When an S atom (in C2H5S; bonded to C, and to Si of the surface) of reacted EtSH (split into C2H5S (on Si) and H (on C)) on adsorbate-free 4H-SiC(11-20) surface (coverage 0.93 per nm²) is calculated with r2SCAN+rVV10 (remark: other products may be lower), the sulfur–carbon bond length is 1.83 Å, the sulfur–silicon bond distance to the surface is 2.15 Å and the vertical position with respect to the top non-H surface atom prior to adsorption is 1.9 Å.